Computed values

According to r²SCAN, TaAlB4 [Immm] has a theoretical band-gap energy of 0.00 eV.